First-principles data

Calculations on HgB4O7 (space group Pmn21) with r²SCAN yield a strongest Raman line of 57 cm-1, a strongest Raman line percent of area of 13, a strongest Raman line efficiency of 130 ×10⁻⁹ per cm per sr, a total Raman efficiency of 990 ×10⁻⁹ per cm per sr and a mean electronic permittivity of 3.98.
Calculations on MoW2S6 (space group P-6m2) with r²SCAN+rVV10 and r²SCAN yield a strongest Raman line of 356 cm-1, a strongest Raman line percent of area of 40, a strongest Raman line efficiency of 1200 ×10⁻⁹ per cm per sr, a total Raman efficiency of 3100 ×10⁻⁹ per cm per sr and a mean electronic permittivity of 10.49.
Calculations on petedunnite (CaZnSi2O6) (space group C2/c) with r²SCAN yield a strongest Raman line of 1009 cm-1, a strongest Raman line percent of area of 27, a strongest Raman line efficiency of 31 ×10⁻⁹ per cm per sr, a total Raman efficiency of 110 ×10⁻⁹ per cm per sr and a mean electronic permittivity of 3.06.
With r²SCAN, we obtain for low-temperature phase manganese bismuthide a strongest Raman line of 74 cm-1.
Calculations on WIn6O12 (space group R-3) with r²SCAN yield a strongest Raman line of 819 cm-1, a strongest Raman line percent of area of 24, a strongest Raman line efficiency of 200 ×10⁻⁹ per cm per sr, a total Raman efficiency of 840 ×10⁻⁹ per cm per sr and a mean electronic permittivity of 4.82.
Calculations on Zn2SiS4 (space group I-42m) with r²SCAN yield a strongest Raman line of 227 cm-1, a strongest Raman line percent of area of 50, a strongest Raman line efficiency of 370 ×10⁻⁹ per cm per sr, a total Raman efficiency of 750 ×10⁻⁹ per cm per sr and a mean electronic permittivity of 5.12.
With r²SCAN, we obtain for LaBaON (space group Pca21) a strongest Raman line of 292 cm-1, a strongest Raman line percent of area of 20, a strongest Raman line efficiency of 580 ×10⁻⁹ per cm per sr, a total Raman efficiency of 3000 ×10⁻⁹ per cm per sr and a mean electronic permittivity of 4.94.
With r²SCAN, we obtain for cristobalite-type phosphoryl nitride (space group I212121) a strongest Raman line of 465 cm-1, a strongest Raman line percent of area of 72, a strongest Raman line efficiency of 180 ×10⁻⁹ per cm per sr, a total Raman efficiency of 250 ×10⁻⁹ per cm per sr and a mean electronic permittivity of 3.04.
With r²SCAN, we obtain for AlNdBa2O5 (space group P21) a strongest Raman line of 144 cm-1, a strongest Raman line percent of area of 10, a strongest Raman line efficiency of 21 ×10⁻⁹ per cm per sr, a total Raman efficiency of 220 ×10⁻⁹ per cm per sr and a mean electronic permittivity of 3.71.
With r²SCAN+rVV10 and r²SCAN, we obtain for Rb2Se2 (space group P-62m) a strongest Raman line of 257 cm-1, a strongest Raman line percent of area of 69, a strongest Raman line efficiency of 820 ×10⁻⁹ per cm per sr, a total Raman efficiency of 1200 ×10⁻⁹ per cm per sr and a mean electronic permittivity of 3.29.
Calculations on WAlO4 (space group C2/m) with r²SCAN+U and r²SCAN yield a strongest Raman line of 256 cm-1, a strongest Raman line percent of area of 29, a strongest Raman line efficiency of 640 ×10⁻⁹ per cm per sr, a total Raman efficiency of 2200 ×10⁻⁹ per cm per sr and a mean electronic permittivity of 5.32.
Calculations on NbSeO5 (space group P1) with r²SCAN+rVV10 and r²SCAN yield a strongest Raman line of 85 cm-1, a strongest Raman line percent of area of 15, a strongest Raman line efficiency of 470 ×10⁻⁹ per cm per sr, a total Raman efficiency of 3100 ×10⁻⁹ per cm per sr and a mean electronic permittivity of 4.18.
With r²SCAN, we obtain for TiZrCa2Ge2O10 (space group P-1) a strongest Raman line of 497 cm-1, a strongest Raman line percent of area of 14, a strongest Raman line efficiency of 80 ×10⁻⁹ per cm per sr, a total Raman efficiency of 560 ×10⁻⁹ per cm per sr and a mean electronic permittivity of 3.94.
With r²SCAN, we obtain for MgKBO3 (space group P213) a strongest Raman line of 929 cm-1, a strongest Raman line percent of area of 46, a strongest Raman line efficiency of 22 ×10⁻⁹ per cm per sr, a total Raman efficiency of 49 ×10⁻⁹ per cm per sr and a mean electronic permittivity of 2.37.
With r²SCAN, we obtain for K3SiNO3F6 (space group P63/mmc) a strongest Raman line of 171 cm-1, a strongest Raman line percent of area of 51, a strongest Raman line efficiency of 45 ×10⁻⁹ per cm per sr, a total Raman efficiency of 87 ×10⁻⁹ per cm per sr and a mean electronic permittivity of 2.04.
With r²SCAN, we obtain for ScYS3 (space group Pnma) a strongest Raman line of 185 cm-1, a strongest Raman line percent of area of 14, a strongest Raman line efficiency of 230 ×10⁻⁹ per cm per sr, a total Raman efficiency of 1700 ×10⁻⁹ per cm per sr and a mean electronic permittivity of 7.19.
With r²SCAN, we obtain for BiBaSbO6 (space group P-31c) a strongest Raman line of 588 cm-1, a strongest Raman line percent of area of 72, a strongest Raman line efficiency of 690 ×10⁻⁹ per cm per sr, a total Raman efficiency of 950 ×10⁻⁹ per cm per sr and a mean electronic permittivity of 3.63.
With r²SCAN, we obtain for AlSiP3 (space group Pnma) a strongest Raman line of 342 cm-1, a strongest Raman line percent of area of 18, a strongest Raman line efficiency of 1500 ×10⁻⁹ per cm per sr, a total Raman efficiency of 8500 ×10⁻⁹ per cm per sr and a mean electronic permittivity of 11.96.
Calculations on MgAg2GeSe4 (space group I-4) with r²SCAN+rVV10 and r²SCAN yield a strongest Raman line of 204 cm-1, a strongest Raman line percent of area of 49, a strongest Raman line efficiency of 11000 ×10⁻⁹ per cm per sr, a total Raman efficiency of 22000 ×10⁻⁹ per cm per sr and a mean electronic permittivity of 7.15.
With r²SCAN, we obtain for LiH2PO4 (space group Pna21) a strongest Raman line of 2693 cm-1, a strongest Raman line percent of area of 14, a strongest Raman line efficiency of 27 ×10⁻⁹ per cm per sr, a total Raman efficiency of 190 ×10⁻⁹ per cm per sr and a mean electronic permittivity of 2.24.
Calculations on VAlMg2O6 (space group R3) with r²SCAN yield a strongest Raman line of 803 cm-1, a strongest Raman line percent of area of 20, a strongest Raman line efficiency of 920 ×10⁻⁹ per cm per sr, a total Raman efficiency of 4600 ×10⁻⁹ per cm per sr and a mean electronic permittivity of 4.89.
With r²SCAN+rVV10 and r²SCAN, we obtain for Ba5OS4 (space group I4) a strongest Raman line of 65 cm-1, a strongest Raman line percent of area of 24, a strongest Raman line efficiency of 45 ×10⁻⁹ per cm per sr, a total Raman efficiency of 190 ×10⁻⁹ per cm per sr and a mean electronic permittivity of 4.37.
Calculations on Sr2Ca2BiSbO (space group I4mm) with r²SCAN+rVV10 and r²SCAN yield a strongest Raman line of 121 cm-1, a strongest Raman line percent of area of 30, a strongest Raman line efficiency of 310 ×10⁻⁹ per cm per sr, a total Raman efficiency of 1000 ×10⁻⁹ per cm per sr and a mean electronic permittivity of 7.82.
With r²SCAN, we obtain for Ca(N3)2 (calcium diazide) (space group Fddd) a strongest Raman line of 166 cm-1, a strongest Raman line percent of area of 42, a strongest Raman line efficiency of 500 ×10⁻⁹ per cm per sr, a total Raman efficiency of 1200 ×10⁻⁹ per cm per sr and a mean electronic permittivity of 3.01.
With r²SCAN, we obtain for TiCa5N4F2 (space group Amm2) a strongest Raman line of 307 cm-1, a strongest Raman line percent of area of 26, a strongest Raman line efficiency of 250 ×10⁻⁹ per cm per sr, a total Raman efficiency of 970 ×10⁻⁹ per cm per sr and a mean electronic permittivity of 4.55.
Calculations on AlZnSbTe (space group R3m) with r²SCAN+rVV10 and r²SCAN yield a strongest Raman line of 325 cm-1, a strongest Raman line percent of area of 33, a strongest Raman line efficiency of 410 ×10⁻⁹ per cm per sr, a total Raman efficiency of 1300 ×10⁻⁹ per cm per sr and a mean electronic permittivity of 9.02.
With r²SCAN, we obtain for Zn4CdSe4S (space group Imm2) a strongest Raman line of 284 cm-1, a strongest Raman line percent of area of 17, a strongest Raman line efficiency of 36 ×10⁻⁹ per cm per sr, a total Raman efficiency of 210 ×10⁻⁹ per cm per sr and a mean electronic permittivity of 6.25.
With r²SCAN, we obtain for CuYBaS3 (space group Cmcm) a strongest Raman line of 65 cm-1, a strongest Raman line percent of area of 19, a strongest Raman line efficiency of 130 ×10⁻⁹ per cm per sr, a total Raman efficiency of 700 ×10⁻⁹ per cm per sr and a mean electronic permittivity of 6.03.
With r²SCAN, we obtain for Sn2CaSrO6 (space group Pmn21) a strongest Raman line of 314 cm-1, a strongest Raman line percent of area of 35, a strongest Raman line efficiency of 56 ×10⁻⁹ per cm per sr, a total Raman efficiency of 160 ×10⁻⁹ per cm per sr and a mean electronic permittivity of 3.97.
With r²SCAN, we obtain for Sn2O(CN2) (tin(II) oxide carbodiimide) (space group Pccn) a strongest Raman line of 157 cm-1, a strongest Raman line percent of area of 22, a strongest Raman line efficiency of 880 ×10⁻⁹ per cm per sr, a total Raman efficiency of 4000 ×10⁻⁹ per cm per sr and a mean electronic permittivity of 5.66.
Calculations on CdCuAgSiS4 (space group I-4) with r²SCAN yield a strongest Raman line of 384 cm-1, a strongest Raman line percent of area of 28, a strongest Raman line efficiency of 1300 ×10⁻⁹ per cm per sr, a total Raman efficiency of 4600 ×10⁻⁹ per cm per sr and a mean electronic permittivity of 6.46.
Calculations on Ba3Ti2O7 (space group Fmm2) with r²SCAN yield a strongest Raman line of 286 cm-1, a strongest Raman line percent of area of 21, a strongest Raman line efficiency of 680 ×10⁻⁹ per cm per sr, a total Raman efficiency of 3300 ×10⁻⁹ per cm per sr and a mean electronic permittivity of 4.88.